The initial uptake of HfCl4 after the inhibitor butanal (100 Pa; a full layer wherever it stays) on bare Ru(0001) surface relative to amorphous SiO2 with 4.1 OH nm⁻² (10 Pa precursor partial pressure) was studied in transition-state theory on rev-vdW-DF2//r2SCAN+rVV10 (no better than guessing on published processes) (remark: this method missed its lab check on sticking probabilities; first steps on ideal surfaces, not a film's selectivity; one patch of a glass that a learned potential made; the slab has a lower form; this approach missed its lab check on selectivity; uptake on Ru(0001) is rough), where its orders of magnitude by which uptake on Ru(0001) is faster than on SiO2 at 150 °C equals -3.1, its orders of magnitude by which uptake on Ru(0001) is faster than on SiO2 at 250 °C equals -3.0 and its orders of magnitude by which uptake on Ru(0001) is faster than on SiO2 at 350 °C equals -2.6.